First-principles data

At the Boltzmann equation in r2SCAN+U, with Mg's mass set to 40.1 level, MgZn7Ni8O16 (space group R-3m, no. 166) (temperature: 300, mass of: Mg, mass: 40.1) (remark: without scattering by spins) shows a r2SCAN+U Boltzmann-transport lattice thermal conductivity κ_lat at 300 K, averaged over x, y and z, with the mass of one element artificially changed of 10.93 W/m·K, a phonon thermal conductivity κph in the best heat-conducting direction at 300 K with the mass of one atomic species altered (Boltzmann transport, r2SCAN with a Hubbard U correction) of 11.40 W/m·K, a lowest directional κL at 300 K (r2SCAN+U, phonon BTE, one element's mass altered) of 10.69 W/m·K, a max/min anisotropy of κ_lat at 300 K from the r2SCAN+U phonon BTE with mass substitution on one element of 1.07, an average κL without isotope scattering at 300 K (r2SCAN+U BTE, one element's mass changed) of 11.09 W/m·K and a r²SCAN+U phonon BTE thermal conductivity in the a direction at 300 K with a modified mass for one atomic species of 10.69 W/m·K.